crystal & space group & case & theory & remark & result \\
\hline
orthorhombic zirconium disilicide & Cmcm & Zr vacancy next to an O interstitial (V$_{\mathrm{Zr}}$–O$_{\mathrm{i}}$) & GGA-PBEsol & not checked against measurements & E$_f$ − E$_f$,min for O sites, Zr-rich limit bounded by zero native defect formation energy 4.03 eV; E$_f$ − E$_f$,min for O sites, Si-rich limit bounded by zero native defect formation energy 0.00 eV; defect formation energy relative to the lowest-energy O site, with chemical potentials halfway between their extremes 1.30 eV \\
orthorhombic titanium monosilicide & Pnma & Ti vacancy next to an O interstitial (V$_{\mathrm{Ti}}$–O$_{\mathrm{i}}$) & RPBE & not checked against measurements & E$_f$ − E$_f$,min for O sites, Ti-rich limit bounded by zero native defect formation energy 5.19 eV; E$_f$ − E$_f$,min for O sites, Si-rich limit bounded by zero native defect formation energy 0.00 eV; defect formation energy relative to the lowest-energy O site, with chemical potentials halfway between their extremes 1.99 eV \\
cubic Al$_2$Y & Fd$\bar{3}$m & Al vacancy next to an O interstitial (V$_{\mathrm{Al}}$–O$_{\mathrm{i}}$) & RPBE & not checked against measurements & E$_f$ − E$_f$,min for O sites, Al-rich limit bounded by zero native defect formation energy 1.80 eV; E$_f$ − E$_f$,min for O sites, Y-rich limit bounded by zero native defect formation energy 0.63 eV; defect formation energy relative to the lowest-energy O site, with chemical potentials halfway between their extremes 1.22 eV \\
tetragonal ditantalum silicide & I4/mcm & Ta vacancy next to an O interstitial (V$_{\mathrm{Ta}}$–O$_{\mathrm{i}}$) & GGA-PBEsol & not checked against measurements & E$_f$ − E$_f$,min for O sites, Ta-rich limit bounded by zero native defect formation energy 3.75 eV; E$_f$ − E$_f$,min for O sites, Si-rich limit bounded by zero native defect formation energy 1.07 eV; defect formation energy relative to the lowest-energy O site, with chemical potentials halfway between their extremes 2.04 eV \\